Simulation summary

[SCAN] PtAg5 in P4/mmm, #123 (remark: doubtful: it includes the strain energy of another functional's geometry): relative energy E_rel (reference: P-62m structure) = -0.41 meV atom⁻¹
[LDA (VWN)] Ti2Ge in I4/mmm, #139 (remark: doubtful: it includes the strain energy of another functional's geometry): relative energy E_rel (reference: P-62m structure) = 15.80 meV atom⁻¹
[SCAN] ZrTiSi in I4/mmm (remark: doubtful: it includes the strain energy of another functional's geometry): relative energy E_rel (reference: P-62m structure) = 36.91 meV atom⁻¹
[HSE06] Ti2Si in P4/nmm, #129 (remark: doubtful: it includes the strain energy of another functional's geometry): relative energy E_rel (reference: P-62m structure) = 86.11 meV atom⁻¹